Simulation summary

formula; space group; method; result
monoclinic SbTeSe4(001) surface; P2/m; optB86b-vdW; surface formation energy 0.21 J/m²
ZrTeS; P-3m1; r2SCAN+rVV10; bulk elastic modulus 31 GPa
hexagonal AlRhTh(20-21) surface; P-62m; r2SCAN meta-GGA; surface formation energy 1.44 J/m²
Fe5Zn3; Cmmm; r2SCAN meta-GGA; V/N 12.4 Å^3/atom